cubic Mo(001) slab [Im-3m], 7.9 Å thick layer by LDA (remark: doubtful: it includes the strain energy of another functional's geometry) → surface energy per unit area 3.76 J/m2; vs expt.: Mo (bcc, Im-3m): mean surface energy 2.2 J/m²
monoclinic GePt2Si(010) slab [P21/m], 5.5 Å thick layer by PBEsol (remark: doubtful: it includes the strain energy of another functional's geometry) → surface energy per unit area 1.63 J/m2